{"formula": "BaTeSe2", "sg": "P4mm", "xc": "BEEF-vdW", "theoretical band gap [eV]": 0.00}
{"formula": "AgFe₈", "sg": "I4/mmm", "case": "(001) in-plane biaxial strain of -3.6%", "xc": "EV93", "theoretical band gap [eV]": 0.00}
{"formula": "In3GaPAs3", "sg": "P3m1", "case": "+1.5% biaxial strain in the (0001) plane", "xc": "GGA-PBEsol", "theoretical band gap [eV]": 0.00}
{"formula": "TaCu3Al2", "sg": "P63/mmc", "xc": "r2SCAN+rVV10+SOC", "theoretical band gap [eV]": 0.00}
{"formula": "Ga₃Nb₂", "sg": "P1̄", "xc": "r²SCAN", "theoretical band gap [eV]": 0.00}
{"formula": "Ga2Se2Te", "sg": "I41md", "case": "+1.5% biaxial strain in the (001) plane, other dimensions held", "xc": "GW (G0W0 from HSE06)", "theoretical band gap [eV]": 3.21}
{"formula": "W₂Ta₅", "sg": "C2/m", "case": "(001) in-plane biaxial strain of -1%", "xc": "r²SCAN", "theoretical band gap [eV]": 0.00}
{"formula": "TiSn3S5Te3", "sg": "P3m1", "xc": "DFT-LDA", "theoretical band gap [eV]": 0.00}
{"formula": "Ir₂CaBa₃O₈", "sg": "P3̄m1", "case": "constrained to the Ba₃CaCo₂O₈ lattice", "xc": "r²SCAN", "theoretical band gap [eV]": 0.00}
{"formula": "AgGaS2", "sg": "I-42d", "case": "on the lattice of AgGaSe2", "xc": "GLLB-SC", "theoretical band gap [eV]": 1.86, "expt.": "unstrained AgGaS2 (chalcopyrite, I-42d): band gap 2.69 eV (300 K, direct)"}
{"formula": "Pt8Cu", "sg": "I4/mmm", "xc": "HSE", "theoretical band gap [eV]": 0.00}
{"formula": "IrRuLu₂", "sg": "Fm3̄m", "xc": "GGA-PBEsol", "theoretical band gap [eV]": 0.00}
{"formula": "PtFe", "sg": "Pm3̄m", "xc": "PBEsol+DMFT", "remark": "not the ground state", "theoretical band gap [eV]": 0.00, "expt.": "PtFe (P4/mmm): band gap 0 eV (metallic, no gap)"}
{"formula": "AlCuV", "sg": "P4/nmm", "xc": "HSE", "theoretical band gap [eV]": 0.00}
{"formula": "C₇H₇ClO₄", "sg": "P1̄", "case": "(010) in-plane biaxial strain of +1.5%", "xc": "DFT-LDA", "theoretical band gap [eV]": 2.72}
{"formula": "Bi₂PbAgTe₄", "sg": "P2/m", "case": "at a pressure of 2 GPa", "xc": "rMS-RPBEl", "theoretical band gap [eV]": 0.00}